With r²SCAN, we obtain for the boron-hydrogen pair (B_{N}–H_{i}) in h-boron nitride [P6_3/mmc] (at the measured lattice, charge -1, Cs symmetry, local vibrational mode: the only one, mainly a stretch of B-H) a harm. freq. of 2518 1/cm, a harmonic frequency with the defect's H replaced by D of 1863 1/cm and a mode wavenumber in the harmonic approximation (defect B as B-10 rather than B-11) of 2528 1/cm.